Calculated properties

1. Rb$_{3}$Mn$_{2}$Br$_{8}$ (R$\bar{3}$m): r2SCAN+U+rVV10 mean Bader charge on rubidium atoms 0.87 e, mean Bader charge on manganese atoms 1.33 e, mean Bader charge on bromine atoms -0.66 e
2. RbAg$_{2}$TaCl$_{8}$ (P$\bar{1}$): r2SCAN+rVV10 mean Bader charge on rubidium atoms 0.88 e, mean Bader charge on silver atoms 0.61 e, mean Bader charge on tantalum atoms 2.59 e, mean Bader charge on chlorine atoms -0.59 e
3. Y$_{2}$MnCo$_{2}$ (Immm): DFT-r2SCAN mean Bader charge on yttrium atoms 1.48 e, mean Bader charge on manganese atoms -0.27 e, mean Bader charge on cobalt atoms -1.34 e
4. RbLiOsCl$_{6}$ (P312): r2SCAN+rVV10 mean Bader charge on rubidium atoms 0.89 e, mean Bader charge on lithium atoms 0.91 e, mean Bader charge on osmium atoms 1.55 e, mean Bader charge on chlorine atoms -0.56 e
5. CaSc$_{3}$Rh$_{4}$ (R$\bar{3}$m): DFT-r2SCAN mean Bader charge on calcium atoms 1.24 e, mean Bader charge on scandium atoms 1.56 e, mean Bader charge on rhodium atoms -1.48 e
6. Cs$_{2}$Rb$_{2}$BeAs$_{2}$ (R$\bar{3}$m): r2SCAN+rVV10 mean Bader charge on cesium atoms 0.69 e, mean Bader charge on rubidium atoms 0.73 e, mean Bader charge on beryllium atoms 1.44 e, mean Bader charge on arsenic atoms -2.15 e
7. PdSnS$_{3}$ (C2/m): r2SCAN+rVV10 mean Bader charge on palladium atoms 0.37 e, mean Bader charge on tin atoms 1.54 e, mean Bader charge on sulfur atoms -0.64 e
8. Na(NH3)2Br (C2/c): r2SCAN+rVV10 mean Bader charge on sodium atoms 0.87 e, mean Bader charge on nitrogen atoms -1.18 e, mean Bader charge on hydrogen atoms 0.39 e, mean Bader charge on bromine atoms -0.82 e
9. YSbO$_{2}$S (P2$_{1}$/m): DFT-r2SCAN mean Bader charge on yttrium atoms 2.16 e, mean Bader charge on antimony atoms 1.89 e, mean Bader charge on oxygen atoms -1.36 e, mean Bader charge on sulfur atoms -1.33 e
10. La4Co2Sn5 (C2/m): DFT-r2SCAN mean Bader charge on lanthanum atoms 1.36 e, mean Bader charge on cobalt atoms -0.40 e, mean Bader charge on tin atoms -0.93 e
11. RbLiRuCl$_{6}$ (P312): r2SCAN+rVV10 mean Bader charge on rubidium atoms 0.89 e, mean Bader charge on lithium atoms 0.91 e, mean Bader charge on ruthenium atoms 1.45 e, mean Bader charge on chlorine atoms -0.54 e
12. La$_{7}$SnCl$_{12}$ (R$\bar{3}$): r2SCAN+rVV10 mean Bader charge on lanthanum atoms 1.57 e, mean Bader charge on tin atoms -1.73 e, mean Bader charge on chlorine atoms -0.77 e
13. Zr$_{2}$Co$_{4}$P$_{3}$ (P$\bar{6}$2m): DFT-r2SCAN mean Bader charge on zirconium atoms 1.71 e, mean Bader charge on cobalt atoms -0.13 e, mean Bader charge on phosphorus atoms -0.97 e
14. ScGaAl (Immm): DFT-r2SCAN mean Bader charge on scandium atoms 1.37 e, mean Bader charge on gallium atoms -1.60 e, mean Bader charge on aluminum atoms 0.23 e
15. Ag$_{2}$SeO$_{4}$ (I$\bar{4}$2m): DFT-r2SCAN mean Bader charge on silver atoms 0.71 e, mean Bader charge on selenium atoms 2.90 e, mean Bader charge on oxygen atoms -1.08 e
16. Hf3Zr2Bi2 (C2/m): DFT-r2SCAN mean Bader charge on hafnium atoms 0.46 e, mean Bader charge on zirconium atoms 0.73 e, mean Bader charge on bismuth atoms -1.42 e
17. ZnCr$_{2}$O$_{6}$ (C2/m): r2SCAN+U mean Bader charge on zinc atoms 1.46 e, mean Bader charge on chromium atoms 2.15 e, mean Bader charge on oxygen atoms -0.96 e
18. Sr2AcUS6 (P21/c): r2SCAN+rVV10 mean Bader charge on strontium atoms 1.57 e, mean Bader charge on actinium atoms 2.07 e, mean Bader charge on uranium atoms 2.21 e, mean Bader charge on sulfur atoms -1.24 e
19. Sr(BrO$_{3}$)$_{2}$·H$_{2}$O (C2/c): DFT-r2SCAN mean Bader charge on strontium atoms 1.73 e, mean Bader charge on hydrogen atoms 0.62 e, mean Bader charge on bromine atoms 2.14 e, mean Bader charge on oxygen atoms -1.04 e
20. La3ZnIn (Cmcm): DFT-r2SCAN mean Bader charge on lanthanum atoms 0.85 e, mean Bader charge on zinc atoms -1.05 e, mean Bader charge on indium atoms -1.50 e
21. β-ThAs$_{2}$: DFT-r2SCAN mean Bader charge on thorium atoms 1.96 e, mean Bader charge on arsenic atoms -0.98 e
22. GdCrO4 (I4122): r2SCAN+U mean Bader charge on gadolinium atoms 2.25 e, mean Bader charge on chromium atoms 2.11 e, mean Bader charge on oxygen atoms -1.09 e
23. SrCa$_{6}$O(PO$_{4}$)$_{4}$ (R$\bar{3}$m): DFT-r2SCAN mean Bader charge on strontium atoms 1.75 e, mean Bader charge on calcium atoms 1.63 e, mean Bader charge on phosphorus atoms 3.87 e, mean Bader charge on oxygen atoms -1.59 e
24. KEu$_{2}$Cd$_{2}$Sb$_{3}$ (Pnma): r2SCAN+rVV10 mean Bader charge on potassium atoms 0.75 e, mean Bader charge on europium atoms 1.32 e, mean Bader charge on cadmium atoms 0.13 e, mean Bader charge on antimony atoms -1.22 e
25. La$_{2}$Au$_{4}$GaAl$_{3}$ (P$\bar{4}$m2): DFT-r2SCAN mean Bader charge on lanthanum atoms 1.61 e, mean Bader charge on gold atoms -2.06 e, mean Bader charge on gallium atoms 0.26 e, mean Bader charge on aluminum atoms 1.59 e
26. Ti$_{5}$In$_{4}$ (I4/mmm): DFT-r2SCAN mean Bader charge on titanium atoms 0.60 e, mean Bader charge on indium atoms -0.75 e
27. Fr$_{2}$Sn(NH$_{2}$)$_{6}$ (P$\bar{3}$): DFT-r2SCAN mean Bader charge on francium atoms 0.87 e, mean Bader charge on tin atoms 2.29 e, mean Bader charge on nitrogen atoms -1.29 e, mean Bader charge on hydrogen atoms 0.31 e
28. Li6NiCo(CO3)2(PO4)2 (Pm): r2SCAN+U mean Bader charge on lithium atoms 0.91 e, mean Bader charge on nickel atoms 1.38 e, mean Bader charge on cobalt atoms 1.44 e, mean Bader charge on carbon atoms 2.35 e, mean Bader charge on phosphorus atoms 3.87 e, mean Bader charge on oxygen atoms -1.48 e
29. Y$_{8}$Ge$_{3}$Te$_{4}$Se (R$\bar{3}$m): r2SCAN+rVV10 mean Bader charge on yttrium atoms 1.72 e, mean Bader charge on germanium atoms -2.16 e, mean Bader charge on tellurium atoms -1.43 e, mean Bader charge on selenium atoms -1.56 e
30. K$_{5}$OBrCl$_{2}$ (Immm): r2SCAN+rVV10 mean Bader charge on potassium atoms 0.82 e, mean Bader charge on oxygen atoms -1.51 e, mean Bader charge on bromine atoms -0.86 e, mean Bader charge on chlorine atoms -0.86 e
31. CsCuZrBr6 (C2): r2SCAN+rVV10 mean Bader charge on cesium atoms 0.88 e, mean Bader charge on copper atoms 0.56 e, mean Bader charge on zirconium atoms 2.24 e, mean Bader charge on bromine atoms -0.61 e
32. C16H6Cl2N4 (P21/c): r2SCAN+rVV10 mean Bader charge on carbon atoms 0.30 e, mean Bader charge on hydrogen atoms 0.11 e, mean Bader charge on nitrogen atoms -1.24 e, mean Bader charge on chlorine atoms -0.21 e